First-principles data

compound & case & method & remark & s-channel spin population in the atom's projector augmented-wave sphere [electrons] & p-orbital spin population in the atom's PAW sphere [electrons] & d component of the site-projected spin magnetisation (PAW sphere) [electrons] \\
\hline
amorphous InGaZnO4 of low density (4.75 g/cm³) & Ga atom (neighbours O at 1.81, 1.86, 1.87 and 1.89 Å; nearest metal Zn at 2.94 Å; 4.55 Å from the defect) at an O vacancy holding one H (charge 0; as H on metal; the missing O was bonded to 2 In and 1 Zn; nearest metals In at 2.1 Å, Zn at 2.5 Å, In at 2.5 Å, Zn at 2.6 Å and Zn at 3.7 Å) & LAK on r2SCAN geometries & a learned potential made the glass; this form is never the stable one in HSE06 & 0.004 & 0.005 & 0.001 \\